SnBi (space group #129) by r2SCAN+rVV10 (remark: elastically unstable) => volumetric mass density 8.77 g/cm3